{"compound": "ZrCl4 adsorbed on β-Si3N4(0001) with 6.0 OH and 6.0 NH per nm²", "system": "coverage 0.67 per nm², intact", "method": "ωB97M-V//r2SCAN+rVV10", "remark": "not checked against measurements; the surface is metastable, as it has a lower form; a bond of the surface opens", "binding energy to the surface (negative if bound) [eV]": -1.55}
{"compound": "gas-phase dissociation BH2Me → BHMe + H", "method": "CCSD(T)//ωB97X-D3(BJ)", "remark": "not checked against measurements", "bond dissociation energy (BDE) at 0 K [eV]": 4.43}
{"compound": "p(2×1)-O/Mo(110) (0.5 ML, threefold hollow)", "system": "F atom (bonded to Si, and to Mo of the surface) of intact adsorbed SiF4, coverage 0.89 × 10¹⁴ cm⁻²", "method": "r2SCAN ΔSCF on r2SCAN+rVV10 geometries", "remark": "not checked against measurements; partly dissociated, with a bond stretched by over 18%; at best metastable, as a reacted form is lower", "F 1s BE shift (after adding the work function of the surface without adsorbates, reference: F attached to Si in SiF4 vapor) [eV]": -4.93, "initial-state contribution to the fluorine 1s chemical shift from fluorine bonded to silicon in SiF4 vapour, corrected by adding the adsorbate-free substrate's work function [eV]": -0.97, "F 1s final-state shift (screening part only) vs. Si-bonded F in SiF4(g), after adding the adsorbate-free surface work function [eV]": -3.96}
{"compound": "Ca-alloyed RP Sr2TiO4 (1 Sr → Ca per 4 f.u.)", "system": "stress-free, space group Cm, the ideal Ruddlesden-Popper cell's axes a ≤ b", "method": "r2SCAN+rVV10", "remark": "this method missed its lab check; the cell is polar, so this may be a frozen ferroelectric's response", "a-axis soft-mode frequency [cm-1]": 133, "b-axis soft-mode frequency [cm-1]": 145, "ω_soft (E ∥ c) [cm-1]": 226, "fraction of the a-axis ionic permittivity due to the soft mode": 0.21, "soft-mode dielectric strength normalised to the sum over all polar phonons (E ∥ b)": 0.29, "soft-mode fraction of the ionic dielectric tensor component ε_ion,cc": 0.19}
{"compound": "gaseous SnEt⁺", "system": "singlet, cation of: ethyltin", "method": "ωB97X-D3(BJ)", "Hirshfeld charge of the tin atom [e]": 0.94, "Hirshfeld (stockholder) charge of the coordinated ethyl group [e]": 0.05}
{"compound": "O-O dimer formed by self-trapped holes (peroxide, defect charge +2) in an amorphous oxide with cation ratio In:Ga:Zn = 1:4:1", "system": "average for sites at the top of the valence band, Fermi energy at the bottom of the conduction band, relative to the film without the defect", "method": "r2SCAN meta-GGA", "remark": "a learned potential made the glass; not checked against measurements, and a related check on crystals missed", "energy of formation for charge state +2 [eV]": 3.67}
{"compound": "S at the Σ11 (113)[1-10] symmetric tilt grain boundary in fcc Ir", "system": "one solute atom per 0.86 nm²", "method": "RPBE", "remark": "the same calculation in r2SCAN missed its lab check", "minimum segregation energy over all sites, relative to a substitutional site in bulk Ir (negative if bound) [eV]": -0.80}
{"compound": "aqueous-phase attack of the OH⁻ ion that cleaves the Si–N bond of Si(NH2)(OH)2-NHSiH3 (a cluster representing silicon nitride)", "system": "3 added explicit waters, c(etchant) = 1 mol/L, along the associative path", "method": "r2SCAN-D4/SMD//B3LYP-D4", "remark": "this method missed its lab check; the change with temperature is unreliable; probably overstates the barrier, as another protonated group would leave first; ωB97M-V's Si-N barriers are far below those from measured etch rates", "log10 of the Eyring rate constant per bond (s⁻¹) at 80 °C and 1 M etchant": 5.1}
{"compound": "an isolated pair of neutral Tc and Bi atoms", "system": "lowest electronic state found, spin-unrestricted", "method": "scalar-relativistic r2SCAN", "total spin squared ⟨S²⟩ at an interatomic distance of 0.4 Å": 0.00, "total spin squared ⟨S²⟩ at an interatomic distance of 0.45 Å": 2.01, "total spin squared ⟨S²⟩ at an interatomic distance of 0.5 Å": 1.00, "total spin squared ⟨S²⟩ at an interatomic distance of 0.6 Å": 0.00, "total spin squared ⟨S²⟩ at an interatomic distance of 0.7 Å": 0.00, "total spin squared ⟨S²⟩ at an interatomic distance of 0.8 Å": 0.00}
{"compound": "antipolar Hf0.5Zr0.5O2, orthorhombic, SG 61 (Pbca)", "system": "in-plane lattice fixed to the polar phase's (001) plane at -1% biaxial strain, most stable orientation of this phase, one Hf16Zr16O64 special quasirandom structure", "method": "HSE06 on r2SCAN+rVV10 geometries", "remark": "not checked against measurements", "energy difference from the polar Pca2_1 film, E − E_film(Pca2_1) [meV per formula unit]": -17.7}
{"compound": "amorphous Al2O3 surface with F at an areal density of 7.2 atoms/nm²", "system": "O atom (bonded to H and C; donating an H bond to F) of intact adsorbed acetylacetone (enol), coverage 0.90 × 10¹⁴ cm⁻²", "method": "r2SCAN ΔSCF on r2SCAN+rVV10 geometries", "remark": "not checked against measurements; one small patch, and a learned potential made the glass; the surface is metastable, as it has a lower form", "core-level O 1s binding-energy shift (relative to O bonded to H and C in gaseous Hacac) [eV]": 1.13, "initial-state part of the O 1s shift (relative to O bonded to H and C in gaseous Hacac) [eV]": 1.91, "final-state (screening) part of the O 1s shift (relative to O bonded to H and C in gaseous Hacac) [eV]": -0.78}
{"compound": "Ru(0001) surface with a 1/4 ML p(2×2) oxygen adlayer in hcp hollow sites", "system": "C atom (bonded to H, 2 C and Pt; one of 2 alike) of intact adsorbed Pt(MeCp)Me3, coverage 0.99 × 10¹⁴ cm⁻²", "method": "r2SCAN on r2SCAN+rVV10 geometries", "remark": "partly dissociated, with a bond stretched by over 18%", "Q_Bader of C (ground state) [e]": -0.04, "Bader atomic charge q(C) in the core-hole final state, hole charge counted [e]": -1.23, "adsorbate Bader electron gain in the core-hole state (overstates charge transfer)": 0.74}
{"compound": "bare NiSi(010), in the setting Pnma, whose b is the shortest axis", "system": "Mg atom (bonded to 5 C, and to 2 Ni and Si of the surface) of intact adsorbed MgCp2, coverage 0.89 per nm²", "method": "r2SCAN on r2SCAN+rVV10 geometries", "remark": "the thin slab distorts; the surface is metastable, as it has a lower form; partly dissociated, with a bond stretched by over 18%; at best metastable, as a reacted form is lower", "Q_Bader of Mg (ground state) [e]": 1.59, "Bader atomic charge q(Mg) in the core-hole final state, hole charge counted [e]": 1.36, "adsorbate Bader electron gain in the core-hole state (overstates charge transfer)": 1.11}
{"compound": "aqueous equilibrium [SiO2(OH)2]²⁻ + C2H5NO2 + H2O ⇌ [Si(C2H4NO2)(OH)5]²⁻", "system": "ligand, in any protonation state: glycinate", "method": "ωB97M-V/SMD//B3LYP-D4 with no outer waters", "remark": "not checked against measurements, and ωB97M-V/SMD's mean absolute error on binding constants is 8.1 log units", "log10(Keq) at T = 25 °C": -0.5, "ΔG° of reaction at 25 °C [kJ/mol]": 2.9}
{"compound": "rutile GeO2", "space_group": "P42/mnm", "method": "r2SCAN meta-GGA", "O self-force constant along the softest principal axis [eV/Å²]": 7.6, "intermediate principal value of the onsite force-constant tensor Φii of the oxygen atom [eV/Å²]": 22.4, "on-site spring constant k_max of oxygen in the direction of greatest stiffness [eV/Å²]": 30.5}
{"compound": "gaseous SnCl2(OEt)", "system": "name: dichloro(ethoxo)tin", "method": "ωB97X-D3(BJ)", "min. Sn-Cl distance (centre to ligand) [Å]": 2.320, "longest Sn(center)–Cl(ligand) distance [Å]": 2.335, "Sn-O internuclear distance [Å]": 1.956, "θ(Cl–Sn–Cl) [°]": 108, "smallest angle subtended at tin by its chlorine and oxygen neighbours [°]": 104, "maximum Cl–Sn–O valence angle [°]": 106}
{"compound": "gaseous InMe3(SMe2)", "system": "name: (dimethyl sulfide)trimethylindium", "method": "r2SCAN-D4//ωB97X-D3(BJ)", "remark": "not checked against measurements; the ion is at best metastable; a dipole-bound anion wouldn't show in this basis", "AEA (anion consists of loosely bound fragments) [eV]": 0.01}
{"compound": "the reaction Al(CH3CH(CH2)CH3)3F* → Al(CH3CH(CH2)CH3)3* + F* on Al-terminated γ-TiAl(110)", "method": "harmonic transition-state theory on RPBE//rev-vdW-DF2", "remark": "only an estimate, as no saddle converged", "log10 of the rate constant of the forward reaction in s⁻¹ at 200 °C": 1.4, "log10 of the rate constant of the forward reaction in s⁻¹ at 300 °C": 3.4, "log10 of the rate constant of the forward reaction in s⁻¹ at 400 °C": 4.8, "log10 of the backward rate constant in site⁻¹ s⁻¹ at 300 °C and unit coverages": 11.4}
{"compound": "gas-phase reaction e + SiHFBr2 → SiFBr2 + H⁺ + 2e", "method": "r2SCAN-D4//ωB97X-D3(BJ)", "remark": "not checked against measurements", "Eth (thermochemical, 0 K) [eV]": 17.28}
{"compound": "amorphous phase of InGaZnO4 (270 K/ps quench)", "system": "O atom (bonded to 2 In and 2 Zn; 3.23 Å from the defect) at an O vacancy holding two H (charge +2; as one H on metal and a hydroxyl; the missing O was bonded to 2 Ga and 1 Zn; nearest metals Ga at 1.8 Å, Zn at 1.9 Å, Ga at 2.4 Å, In at 2.8 Å and Zn at 3.6 Å)", "method": "r2SCAN meta-GGA", "remark": "such values missed their lab check; a learned potential made the glass; includes a lasting rearrangement of the glass", "C_Q (e²qQ/h) of ¹⁷O [MHz]": -2.40, "asymmetry parameter of the nuclear quadrupole interaction": 0.17}
{"compound": "non-polar orthorhombic (Pbcn) Hf0.5Zr0.5O2 with Ti on 25% of the cation sites", "system": "stress-free, one quasi-random Hf12Zr12Ti8O64 cell", "method": "HSE06 on r2SCAN+rVV10 geometries", "remark": "not checked against measurements", "E − E_Pca2_1 [meV per formula unit]": -64.9}
{"compound": "AlCl3 adsorbed on Ge(100)-(2×1), with one OH and one H on each dimer, and every OH on the same side of the row", "system": "coverage 0.78 per nm², intact", "method": "r2SCAN+rVV10", "shortest bond from adsorbate Al to surface O [Å]": 1.81, "O-H(surf)···Cl hydrogen bond length (shortest, H···Cl) [Å]": 2.41, "largest adsorption-induced change in Al-Cl bond length [Å]": 0.084}
{"compound": "electron-impact fragmentation of Se(CF3)Cl gas into the cation Se(CF3)⁺ and the atomic anion Cl⁻", "method": "B2GP-PLYP-D3(BJ)//ωB97X-D3(BJ)", "remark": "not checked against measurements", "Eth (thermochemical, 0 K) [eV]": 8.92}
{"compound": "extrinsic stacking fault on (1 1 1) with displacement vector 1/6[1 1 -2] on each of two planes in fcc Cu", "method": "r2SCAN meta-GGA", "area-normalised excess volume [Å]": 0.01, "shortest copper-copper distance [Å]": 2.53}